strontium zinc oxide SrZn2O3 in #36 | r²SCAN | theoretical density: 5.21 g/cm3 | decomposition energy (negative if stable): 23 meV per atom | E_coh: 4.28 eV/atom
DyCuAl3 intermetallic in #107 | r²SCAN | theoretical density: 5.68 g/cm3 | decomposition energy (negative if stable): -4 meV per atom | density of states at the Fermi level: 0.24 per eV per atom
magnesium zinc oxide Mg2ZnO3 in #139 | r²SCAN | theoretical density: 4.76 g/cm3 | decomposition energy (negative if stable): 32 meV per atom | E_coh: 4.73 eV/atom
Hf6C5N in C2/m | r²SCAN | theoretical density: 12.83 g/cm3 | decomposition energy (negative if stable): -2 meV per atom | E_coh: 8.02 eV/atom | density of states at the Fermi level: 0.13 per eV per atom
yttrium bismuth selenide Y6BiSe3 in #11 | r²SCAN | theoretical density: 5.87 g/cm3 | decomposition energy (negative if stable): 60 meV per atom | E_coh: 4.84 eV/atom | density of states at the Fermi level: 0.46 per eV per atom
yttrium oxide Y8O in #164, NM calculation | r²SCAN | theoretical density: 4.60 g/cm3 | E_coh: 4.62 eV/atom | density of states at the Fermi level: 1.604 per eV per atom
ordered CdSe0.5S0.5 in #115 | r²SCAN | theoretical density: 5.16 g/cm3 | decomposition energy (negative if stable): 7 meV per atom | E_coh: 2.68 eV/atom
BaSb2P in #12 | r2SCAN+rVV10 | theoretical density: 5.41 g/cm3 | decomposition energy (negative if stable): 106 meV per atom | E_coh: 3.48 eV/atom | density of states at the Fermi level: 0.13 per eV per atom